Computed values

Task: estimate the MACE-MPA-0 (machine-learned potential) result for MgCaSr2Cl8 (Cmmm, #65) ((100) in-plane biaxial strain of +2%).
Answer: E_strain 4.449 meV per atom and ⟨σ∥⟩ (tension positive) 1.140 GPa

Q: What does PBEsol+SOC give for CeAuOS (Cmme) (+3.6% shear strain between [010] and [001])?
A: The N(E) within ~0.2 eV of EF is 1.710 states/eV per atom, the largest on-site spin moment is 0.657 Bohr magnetons and the max. abs. orbital moment on a single atom is 0.711 Bohr magnetons.

Q: What does r2SCAN give for CuCo3AlTa (R3m, #160)?
A: The N(E) within ~0.2 eV of EF is 0.495 states/eV per atom, the spin polarization near the Fermi level is -46.21 % and the largest on-site spin moment is 1.486 Bohr magnetons.

Q: What does HISS give for ZnMgCo4Sc2 (Amm2, #38)?
A: The atomic volume is 13 Å^3/atom.